DFT results

## pseudomorphic Al0.25Ga0.75N on GaN(0001), N atom (bonded to 1 H at 1.01 Å, 1 Al at 1.91 Å and 2 Ga at 1.97 Å; bonded to the added H; 1.3 Å into the Al0.25Ga0.75N from the interface at the N face (000-1) of GaN) at interstitial H (charge +1; 2.3 Å into the Al0.25Ga0.75N from the interface at the N face (000-1) of GaN) in a stack
r²SCAN ΔSCF on HSE06 geometries results
remark: atoms' shifts narrowly missed their lab check; one small model of the interface; the alloy is an ordered stand-in; includes this model's interface dipole
N 1s core-level shift relative to the mean binding energy inside defect-free GaN: 1.21 eV

## amorphous SiO2 with 4.1 OH per nm², surface O atom (bonded to H and Si, and to Zn of the adsorbate; donating an H bond to O; 1.2 Å below the adsorbate-free surface's top heavy atom) beside the adsorbed product of the step O-H* + O-ZnMe* → (O)2Zn* + CH4 (earlier: ZnMe2 binds at O-H and loses Me as CH4), coverage 0.69 per nm²
PBEsol ΔSCF on r²SCAN+rVV10 geometries results
remark: its lab check passed, but had no case like this; one small patch, and a learned potential made the glass; the surface is metastable, as it has a lower form; the product may have lower forms
O 1s core-level binding energy (CLBE, from the surface's pre-adsorption vacuum level, aligned to one measured peak): 538.56 eV
O 1s binding energy shift relative to the substrate peak: 0.40 eV